First-principles data

1. SSeSi, freestanding sheet, parallel-stacked bilayer, Se on top of S: PBE+D3(BJ) binding energy of the two layers 0.237 J/m²
2. BiS3Sb, freestanding sheet, bilayer, 180° twist, S on top of S: PBE+D3(BJ) binding energy of the two layers 0.198 J/m²
3. PtS2, freestanding sheet, bilayer, 0° twist, S over deeper-lying S: PBE+D3(BJ) binding energy of the two layers 0.516 J/m²
4. PtSSe, freestanding sheet, double layer, interlayer rotation 180°, Se at the Pt top site: PBE+D3(BJ) binding energy of the two layers 0.485 J/m²
5. Br2Cd, freestanding sheet, bilayer, 0° twist, Br over deeper-lying Br: PBE+D3 binding energy of the two layers 0.189 J/m²
6. C, sheet, two layers, parallel, C over a hollow: DFT (LDA) binding energy of the two layers 0.152 J/m²
7. MoSeTe, sheet, two layers, turned 180°, Te over Mo: vdW-DF binding energy of the two layers 0.264 J/m²
8. InSbSeTe2, freestanding sheet, double layer, interlayer rotation 180°, Te at the Se top site: MACE-MPA-0+D3(BJ) (machine-learned potential) binding energy of the two layers 0.430 J/m²
9. BiSbSeTe2, freestanding sheet, double layer, interlayer rotation 180°, Te at the Bi top site: PBE+D3(BJ) binding energy of the two layers 0.407 J/m²
10. ordered GaSe0.5S0.5, freestanding sheet, double layer, 180° relative rotation, S facing a hollow of the other layer: PET-OMat-S+D3(BJ) (machine-learned potential) binding energy of the two layers 0.281 J/m²
11. SSeZr, freestanding sheet, parallel-stacked bilayer, Se on top of Zr: DFT (LDA) binding energy of the two layers 0.159 J/m²
12. MoSTe, sheet, two layers, turned 180°, Te over Mo: PBE+D3(BJ) binding energy of the two layers 0.583 J/m²
13. GaSSbSe2, freestanding sheet, parallel-stacked bilayer, Se on top of Se: PET-MAD-S 1.6+D3(BJ) (machine-learned potential) binding energy of the two layers 0.385 J/m²
14. ordered In0.5Ga0.5Se, freestanding sheet, parallel-stacked bilayer, Se on top of Ga: PBE+D3 (remark: doubtful: it includes the strain energy of another functional's geometry) binding energy of the two layers 0.269 J/m²
15. Sb2SeTe2, freestanding sheet, double layer, interlayer rotation 180°, Se at the Sb top site: PBE+D3(BJ) binding energy of the two layers 0.425 J/m²
16. InSbSe2Te, freestanding sheet, parallel-stacked bilayer, Te on top of In: PET-OMat-S+D3(BJ) (machine-learned potential) binding energy of the two layers 0.381 J/m²
17. Te2W, freestanding sheet, bilayer, parallel stacking, Te above a hollow site: rev-vdW-DF2 binding energy of the two layers 0.334 J/m²
18. MoSSe, sheet, two layers, parallel, Se over Mo: PET-OMAD-S+D3(BJ) (machine-learned potential) binding energy of the two layers 0.869 J/m²
19. MoSe2, sheet, two layers, parallel, Se over Se: DFT (LDA) binding energy of the two layers 0.084 J/m²
20. Sb2Se2Te, sheet, two layers, parallel, Se over Te: SevenNet-l3i5+D3(BJ) (machine-learned potential) binding energy of the two layers 0.214 J/m²
21. WSe2, sheet, two layers, parallel, Se over W: PET-MAD-S 1.6+D3(BJ) (machine-learned potential) binding energy of the two layers 0.442 J/m²
22. InS, sheet, two layers, turned 180°, S over a hollow: PBE+D3(BJ) binding energy of the two layers 0.289 J/m²
23. HfSSe, freestanding sheet, parallel-stacked bilayer, S on top of S: DFT (LDA) binding energy of the two layers 0.206 J/m²
24. SSb2SeTe, freestanding sheet, parallel-stacked bilayer, Te on top of Sb: PBE+D3(BJ) binding energy of the two layers 0.355 J/m²